AlBr3 (C2/m), sheet, 3 layers
functional: PBEsol+D3(BJ)
valence band maximum below the vacuum level: 6.55 eV

Ga2AlPAs2 (Imm2), (010) surface, 4.0 Å film
functional: SCAN
valence band maximum below the vacuum level: 5.53 eV

molybdenum(IV) sulfide, freestanding sheet
functional: PBE
valence band maximum below the vacuum level: 5.97 eV

(110) alpha-lithia surface, film 14.7 angstroms in thickness
functional: PW91
valence band maximum below the vacuum level: 4.88 eV

Bi2Sb2Se3Te3, neutral tellurium-on-selenium antisite defect (Te_{Se}) (next to 1 Bi and 2 Sb) in a sheet, 20-atom supercell
functional: LDA
remark: doubtful
valence band maximum below the vacuum level: 5.78 eV

(010) Ba2LaO6Sb surface (No. 12), film 9.1 angstroms in thickness
functional: PBEsol
valence band maximum below the vacuum level: 5.08 eV

HAlO2, sheet
functional: HSE06@PBE
valence band maximum below the vacuum level: 7.04 eV

quartz (silicon dioxide) (No. 154), (0001) facet, film 9.1 angstroms in thickness
functional: WC
valence band maximum below the vacuum level: 8.43 eV
lab value: SiO2 (amorphous): ionisation energy 9.4 eV

cadmium(II) chloride (No. 166), freestanding sheet, 1 monolayer
functional: PBE+D3(BJ)
valence band maximum below the vacuum level: 7.98 eV

BrCl3N4Zr4, neutral bromine-on-chlorine antisite defect (Br_{Cl}) (site 2 of 2) in a sheet, 36-atom supercell
functional: PBEsol
remark: doubtful
valence band maximum below the vacuum level: 6.50 eV

(100) ordered Mg0.5Zn0.5O surface (No. 31), film 6.5 angstroms in thickness
functional: PBEsol
valence band maximum below the vacuum level: 5.78 eV

InAlN2 (Pna21), (010) surface, 10.0 Å film
functional: r²SCAN
valence band maximum below the vacuum level: 5.66 eV

hafnium dioxide, thin (100)-oriented layer, ~10 Å thick
functional: AM05
valence band maximum below the vacuum level: 7.66 eV

Mg2CdO3 (I4/mmm), (110) surface, 6.7 Å film
functional: PBEsol
valence band maximum below the vacuum level: 4.63 eV

(100) O3SSc4Se2 surface (No. 5), film 17.5 angstroms in thickness
functional: LDA
remark: doubtful: the cells may differ in a second way, such as a distortion that only some of them made, so their differences needn't come from the stated change
valence band maximum below the vacuum level: 4.59 eV

GeSnO4 (Cmmm), (010) surface, 9.8 Å film
functional: PBEsol
valence band maximum below the vacuum level: 7.19 eV